First-principles data

According to r2SCAN, Lu$_3$CuO$_6$ (P$\bar{1}$) (uniaxially strained by +3% along [100]) (remark: without LO-TO splitting) has a highest phonon wavenumber at q = 0 (without LO–TO splitting) of 644 1/cm.
According to MACE-MPA-0 (machine-learned potential), LaMgZn2Al2 (P-3m1) (remark: without LO-TO splitting) has a highest phonon wavenumber at q = 0 (without LO–TO splitting) of 242 1/cm.
At the SevenNet-0 (machine-learned potential) level, awaruite (Ni$_3$Fe) (uniaxially strained by -2% along [110]) (remark: without LO-TO splitting) shows a highest phonon wavenumber at q = 0 (without LO–TO splitting) of 301 1/cm.
According to HSE06, BaAuZn$_2$ (R3m) (remark: without LO-TO splitting) has a highest phonon wavenumber at q = 0 (without LO–TO splitting) of 172 1/cm.
At the r2SCAN level, VPd (Pmma) (+0.75% uniaxial strain along [100]) (remark: without LO-TO splitting) shows a highest phonon wavenumber at q = 0 (without LO–TO splitting) of 231 1/cm.
At the r2SCAN level, MoInO$_4$ (Cmmm) (remark: without LO-TO splitting) shows a highest phonon wavenumber at q = 0 (without LO–TO splitting) of 799 1/cm.
At the PBEsol level, Fe$_2$Co$_3$Si (P$\bar{3}$m1) (remark: without LO-TO splitting) shows a highest phonon wavenumber at q = 0 (without LO–TO splitting) of 335 1/cm.
According to HSE06, InGa2AlSb2As2 (Cm) (-2% uniaxial strain along [001]) (remark: without LO-TO splitting) has a highest phonon wavenumber at q = 0 (without LO–TO splitting) of 348 1/cm.